Crystal; Space group; System; measured; Functional; Remark; Theoretical band gap [eV]
ScInSi2O7; C2; -; -; HSE06 hybrid DFT; -; 5.5
CdSSe₄; Pmn2₁; -; -; HSE06@PBE; -; 1.3
gallium nitride; -; -; band gap 3.39 eV (bulk); DFT (PBEsol); -; 1.6
ordered Sn₀.₅Ge₀.₅N; I4̄2d; -; -; DFT (PBE); doubtful: the gap is so narrow that the bands may be crossed or inverted; 0.1
ordered ScIn₀.₅Ga₀.₅O₃; P3̄m1; +2% biaxial strain in the (0001) plane, other dimensions held; -; r2SCAN0; -; 4.5
MgO₅SiSn; Amm2; +1.6% uniaxial strain along [001]; -; DFT (PBE); -; 2.0
BiNaSSe; I4₁md; -1.5% biaxial strain in the (110) plane, other dimensions held; -; DFT (PBEsol); doubtful: the k-points may have missed a band edge, or a crossing of bands; 0.6
AgCu2Sn; R3m; at 8 GPa; -; LAK; -; 0.0